Computed values

With PET-OMat-S (machine-learned potential), we obtain for GaAl4P4As (space group Cm, no. 8) a formation energy of -0.56 eV per atom.

With DFT (LDA), we obtain for MnAl5 (space group P-62m, no. 189) (remark: doubtful: it includes the strain energy of another functional's geometry) a formation energy of -0.13 eV per atom.

With r2SCAN+SOC, we obtain for Ta2CN (space group P-6m2, no. 187) (remark: doubtful: it includes the strain energy of another functional's geometry) a formation energy of -0.83 eV per atom.

With WC, we obtain for Mg2RhAu (space group P4/mmm, no. 123) (remark: doubtful: it includes the strain energy of another functional's geometry) a formation energy of -0.57 eV per atom.

Calculations on TmPtP (space group P-6m2, no. 187) with PET-OMat-S (machine-learned potential) yield a formation energy of -1.34 eV per atom.

With MS0, we obtain for Zr4Ta2C5 (space group C2/m, no. 12) (remark: doubtful: it includes the strain energy of another functional's geometry) a formation energy of -0.80 eV per atom.

Calculations on CoCrP2 (space group P2_1/m, no. 11) with SevenNet-l3i5 (machine-learned potential) yield a formation energy of -0.62 eV per atom.

With PBEsol+D3(BJ), we obtain for Cs2TlSb (space group Imm2, no. 44) (remark: doubtful: it includes the strain energy of another functional's geometry) a formation energy of -0.33 eV per atom.